When intermetallic Cr₁₂Pd₃Rh (Fm3̄) is calculated with revTPSS (remark: doubtful: it includes the strain energy of another functional's geometry), the energy of mixing from Cr3Rh and Cr3Pd in the Pm-3n structure is 3.796 meV/atom.